Computed values

Q: What does r2SCAN+rVV10 give for the hexagonal MgTe(112̄0)/tetragonal ZrO₂(001) interface?
A: The work of separation is 0.80 J/m², the shortest distance across is 1.95 Å and the interface dipole is 0.30 eV.

Q: What does r2SCAN+rVV10 give for the tetragonal HfO₂(101)/trigonal CaMg₂N₂(0001) interface?
A: The work of separation is 2.08 J/m², the shortest distance across is 1.88 Å and the interface dipole is 2.93 eV.

Q: What does r2SCAN+rVV10 give for Nb(110) bonded to Al-terminated Ti₂AlC(0001)?
A: The work of separation is 3.92 J/m², the work of adhesion (at most twice the metal's surface energy) is 3.92 J/m², the contact angle is 55 degrees and the spacing is 2.25 Å.

Task: estimate the r2SCAN+rVV10 result for the orthorhombic ScSi(111)/SiC(110) [F4̄3m] interface (remark: this method failed a lab check: work of separation).
Answer: work of separation 2.85 J/m²

Task: estimate the r2SCAN with HSE06 band edges result for a Ni₂Ge/AlP(001) stack (remark: this method failed a lab check: a barrier's change between two contacts on one III–V crystal; this method failed a lab check: a barrier's change between two nitrides or other such compounds on Si or Ge).
Answer: electron barrier 0.70 eV and hole barrier 1.56 eV

Q: What does r2SCAN+rVV10 with HSE06 band edges give for Fm-3m GeTe(110) on Fd-3m Y2Ti2O7(110)?
A: The valence offset (film less substrate) is 3.92 eV and the conduction offset (film less substrate) is -0.30 eV.

Q: What does r2SCAN+rVV10 give for P-3m1 BaMg2As2(10-11) on P6322 SrTa4O11(11-22)?
A: The work of separation is 0.88 J/m², the shortest distance across is 1.94 Å and the interface dipole is -0.66 eV.

Q: What does HSE06 give for I-42d CdGeAs2(100) on P-4m2 InGaAs2(001) [zincblende (100)], fit 3 (remark: not checked against measurements)?
A: The valence offset (film less substrate) is 0.02 eV and the conduction offset (film less substrate) is -0.11 eV.